{"compound": "cubic Al1 Pt3", "space_group": "Pm3̄m", "system": "-1.6% biaxial strain parallel to (110)", "method": "HISS+SOC", "remark": "without LO-TO splitting", "maximum zone-center phonon frequency (no LO-TO splitting) [cm⁻¹]": 243}
{"compound": "WB2", "space_group": "Cmmm", "method": "GGA-PBEsol", "DOS near EF (about ±0.4 eV) [states/eV per atom]": 0.433, "maximum zone-centre phonon frequency ω_max of the modelled cell [cm⁻¹]": 859.7}